Computed values

transition-state theory on rev-vdW-DF2//r²SCAN+rVV10 (no better than guessing on published processes) gives the initial uptake of tricarbonyl(1,3-cyclohexadiene)ruthenium with no inhibitor on a-Si3N4 [4.3 NH2 + 4.3 NH per nm²] in comparison with a-SiO2 [4.1 OH per nm²] (precursor at 10 Pa) (remark: this method missed its lab check on sticking probabilities; first steps on ideal surfaces, not a film's selectivity; one patch of a glass that a learned potential made; the limits are for a further step that takes 1 s or no time; the slab has a lower form; this approach missed its lab check on selectivity; uptake on SiO2 may be too low) a lower end of the estimated range of log10 of the Si3N4 versus SiO2 uptake-rate ratio at 150 °C of -11.1, a lower end of the estimated range of log10 of the Si3N4 versus SiO2 uptake-rate ratio at 250 °C of -8.8, a lower end of the estimated range of log10 of the Si3N4 versus SiO2 uptake-rate ratio at 350 °C of -7.2, an upper limit of log10 of the uptake rate on Si3N4 over that on SiO2 at 150 °C of -1.7, an upper limit of log10 of the uptake rate on Si3N4 over that on SiO2 at 250 °C of 0.6 and an upper limit of log10 of the uptake rate on Si3N4 over that on SiO2 at 350 °C of 0.4.